LaMnGa3 (I-4m2)
functional: r²SCAN
volume: 20.0 Å³ per atom